{"formula": "K₃RbS₂", "sg": "Pmc2₁, #26", "xc": "r2SCAN+rVV10", "formation energy from the elements [eV/atom]": -1.26}
{"formula": "Ba₂Cu₃O₈Pb₂Y", "sg": "P222₁, #17", "xc": "r2SCAN shifted to the HSE06 gap", "long-wavelength index of refraction": 2.37, "electronic part of the relative permittivity (εel)": 5.63, "RI at 589 nm": 2.65, "optical birefringence (λ → ∞)": 0.187, "double refraction for 589 nm light": 0.265, "energy at which direct absorption first reaches 1 per micrometre [eV]": 2.07}
{"formula": "WFe4Pt5", "sg": "P4/mmm", "xc": "DFT-r2SCAN", "distance between the nearest iron and platinum atoms [Å]": 2.68, "closest W–W contact distance [Å]": 2.74}
{"formula": "GeNi₃Y₄", "sg": "Pmm2, #25", "xc": "DFT-r2SCAN", "formation energy from the elements [eV/atom]": -0.53}